Computed values

r2SCAN+rVV10 run on monoclinic (P21/c) HfO2 with Al on 6.25% of the cation sites and compensating vacancies on 1.56% of the O sites, clamped to the polar phase's (001) plane at +3% biaxial strain, in its own lowest orientation, one quasi-random Hf30Al2O63 cell (remark: not checked against measurements) finished: average clamped static dielectric constant = 17.4, static permittivity normal to the film at fixed strain, with its long axis in the film's plane and its twofold axis in the film's plane = 19.1, one third of the trace of the optical dielectric tensor = 4.45, smallest eigenvalue of the static εr tensor at zero strain change = 15.0, middle principal static relative permittivity at fixed strain = 17.8, maximum principal value of the clamped static dielectric tensor (constant strain) = 19.5
r2SCAN+rVV10 run on tetragonal (P42/nmc) phase of Hf0.5Zr0.5O2 doped with Er on 6.25% of cation sites, with 1.56% of the O sites vacant for charge compensation, stress-free, one quasi-random Hf15Zr15Er2O63 cell (remark: this method missed its lab check) finished: average clamped static dielectric constant = 46.4, smallest eigenvalue of the static εr tensor at zero strain change = 20.4, middle principal static relative permittivity at fixed strain = 53.9, maximum principal value of the clamped static dielectric tensor (constant strain) = 64.7